Calculations on interstitial H in amorphous In-Ga-Zn oxide (In:Ga:Zn = 1:2:1) (171-atom sample no. 2) with HSE06 + transition-state theory with r2SCAN prefactors (remark: a learned potential made the glass; the activation energy is too high, to judge by measurements) yield an Ea(D) of the defect (q = +1, 100–400 °C) of 1.36 eV and a common logarithm of the pre-exponential diffusion constant D₀ in cm² s⁻¹, charge state +1, 100 to 400 °C of -1.6.
Calculations on amorphous InGaZnO₄ with one O atom replaced by N (at an O site originally bonded to Ga at 1.88 Å, Zn at 2.06 Å, Ga at 2.15 Å, In at 2.18 Å, Fermi level at the conduction band minimum, against ½N2 and ½O2) with DFT (r2SCAN) (remark: a learned potential made the glass; not checked against measurements, and a related check on crystals missed; a single hole may be bound too weakly; one site in one model; may include the glass's own relaxation) yield a formation energy of the defect in the 0 charge state of 4.46 eV.
With DFT (r2SCAN), we obtain for an O atom (bonded to 1 In, 1 Ga and 2 Zn at 2.01 to 2.29 Å) in amorphous mixed oxide of indium, gallium and zinc in the atomic proportions 3:1:2 (no defects, quench #1) (remark: such values missed their lab check; a learned potential made the glass) a ¹⁷O quadrupole coupling constant (C_Q) of 2.04 MHz and a quadrupolar asymmetry parameter ηQ of 0.28.
Calculations on the reaction Ga(NMe2)* + 2 F* → Ga vacancy + GaF2(NMe2)(g) at a top Ga atom (originally bonded to 5 F) on GaF₃(011̄2) (5-fold-coordinated site) (periodic surface cell, 2.01 nm² in area) with HSE06-D3(BJ)//r2SCAN+rVV10 (remark: not checked against measurements; a state may be metastable; a structure isn't fully relaxed; its electronic state is in doubt) yield a desorption energy (E_des) of the etch product of 2.89 eV.
Calculations on pentanenitrile adsorbed on methylated amorphous SiO₂ with 2.8 Si-CH₃/nm² and 1.4 OH/nm² (model of SiOCH) (1.45 nm² of surface per supercell) with ωB97M-V//r2SCAN+rVV10 (remark: not checked against measurements; one patch of a glass that a learned potential made; the slab may have a lower form) yield an adsorption energy for molecular (undissociated) adsorption, negative if favorable of -0.95 eV.
With rev-vdW-DF2//r2SCAN+rVV10, we obtain for a full inhibitor layer of butylphosphonic acid (bound by BuPO3H2 → BuPO3H2*) on TiN(111), with a full layer of O in the places of the next N, and H on one O in three (1.62 nm² cell, 4.9 molecules per nm²) (remark: r2SCAN+rVV10 missed its lab check on layers' densities and losses) an average energy change of the reaction per molecule of -1.67 eV and a reaction energy for refilling the vacancy left by the most weakly bound molecule of -1.36 eV.
Calculations on monoclinic (P21/c) ZrO2 (stress-free) with DFT (LDA) yield a min(apc, bpc, cpc) of 5.085 Å, an intermediate pseudocubic lattice parameter of 5.182 Å and a largest of the three pseudocubic cell lengths of 5.240 Å.
With a mean-field microkinetic model on RPBE//rev-vdW-DF2 (worse than guessing on published processes), we obtain for an AB-type thermal ALD process for Al₃Ti (A = TiF₄, B = AlH₃(N(CH₃)₃)) on Al₃Ti(110) with Al termination (doses: 10 Pa for 2 s then 100 Pa for 10 s, with 5 s purges) (remark: this model missed its lab check; some by-products' volatility is assumed; saturation is unsure, as dense layers rebuild the surface; the cycles deposit an excess of the co-reactant's metal; the amount may depend on the film's assumed reach; the co-reactant alone keeps depositing its own metal) a net Al gain per ALD cycle at a substrate temperature of 400 °C of 720000 atoms/nm² and a net Ti gain per ALD cycle at a substrate temperature of 400 °C of 0.00 atoms/nm².
With r2SCAN+rVV10, we obtain for a shorted capacitor of polar (Pca21) Hf0.5Zr0.5O2 (001) between Mo(110) electrodes (8 cation planes thick, ordered alloy, bcc Mo strained to fit the film, abrupt single-domain model, polarization counted from cubic fluorite, with Y in place of all the outermost cations and 1/2 O removed for each outermost cation at its top interface) (remark: not checked against measurements; such voltages were far off in lab checks, mostly with the wrong sign) an internal bias voltage at zero displacement field (top minus bottom electron barrier height) of 0.76 V.
Calculations on wurtzite-type AlN with calcium substituted on 8.33% and silicon on 8.33% of the cation sites ((0001)-oriented film at -2% biaxial strain, single Al₄₀Ca₄Si₄N₄₈ special quasirandom structure) with DFT-PBEsol (remark: not checked against measurements) yield a clamped static relative permittivity perpendicular to the c axis of 8.63 and a static dielectric tensor component ε33 at fixed strain of 10.33.
With r2SCAN+rVV10, we obtain for the reaction OH* + ethanedithiol → C2H5S2* + H2O (ethanedithiol = 1,2-ethanedithiol) on non-crystalline HfO₂ with 6.7 surface OH groups per square nanometer (1.19 nm² of surface per supercell) (remark: one patch of a glass that a learned potential made) a Bader charge of the reacting O atom at the transition state of -1.25 e, a Bader charge of the reacting S atom at the transition state of -0.46 e and a Bader charge of the reacting H atom at the transition state of 0.43 e.
Calculations on bis(ethylbenzene)molybdenum adsorbed on a full inhibitor layer of butanal (bound by butanal → C4H8O*; 0.9 per nm²) on amorphous Si₃N₄ with 4.3 NH₂ and 4.3 NH per 100 Å² of surface (1.16 nm² of surface per supercell) with ωB97M-V//r2SCAN+rVV10 (remark: not checked against measurements; crowded by its periodic images; one patch of a glass that a learned potential made; the slab has a lower form) yield an adsorption energy for molecular (undissociated) adsorption, negative if favorable of -1.31 eV.